With PET-MAD-S 1.6 (machine-learned potential), we obtain for δ-tungsten mononitride (11-20) (P-6m2, no. 187) (4.3 Å thick film) a surface energy γ of 2.2 J m⁻².

With PET-MAD-S 1.6 (machine-learned potential), we obtain for Ta2VC3 (Immm) (remark: without LO-TO splitting) a highest-frequency Γ mode without LO–TO splitting of 644 cm-1.

In experiments on unstrained NbN (WC type, P-6m2), a = 2.95 Å (Nb-rich limit of homogeneity range). Calculations on WC-type niobium nitride (+0.75% biaxial strain in the (0001) plane) with DFT (PBEsol) yield a unit-cell edge length a of 2.956 Å and a lattice constant c of 2.848 Å.

With DFT (r2SCAN), we obtain for ZrTiN₂ (11-20) (R-3m, no. 166) (4.7 Å thick film) a vacuum work function of 2.9 eV.